First-principles data

Crystal  Symmetry  Functional  Formation energy per atom [eV per atom]  measured
Ba2SrRe2O9  R-3m, #166  r²SCAN  -2.52  -
Ca2Rh3PdAs4  P-4m2, #115  r²SCAN  -0.81  -
Sr4AuIn3  P4/mmm, #123  r²SCAN  -0.58  -
LaPd6Al4  P-6m2, #187  r²SCAN  -0.89  -
SrPd2Sb  Pna21  r²SCAN  -0.85  -
Pd3InBi2  Cmcm, #63  r²SCAN  -0.36  -
C7H24NNaO5S2  P-1, #2  r2SCAN+rVV10  -0.53  -
SrHoAgTe3  P21/m, #11  r2SCAN+rVV10  -1.42  -
Hf4Zn2In5  P2/m, #10  r²SCAN  -0.26  -
PuPt5  F-43m, #216  r²SCAN  -0.59  PuPt5 (phase not stated): formation enthalpy -265 kJ/mol, or -0.457 eV/atom (298 K, Knudsen effusion mass spectrometry)
RbBaAlH6  F-43m, #216  r²SCAN  -0.45  -
RbSrZnBr5  C2/c  r2SCAN+rVV10  -1.76  -
BaMo(PO4)2  P-3, #147  r2SCAN+U  -2.69  -
V(C4O4)F·2H2O  P21/c, #14  r2SCAN+U+rVV10  -1.17  -
half-Heusler MgNiSb  -  r²SCAN  -0.44  -
KBaY(BO3)2  R3m, #160  r²SCAN  -3.05  -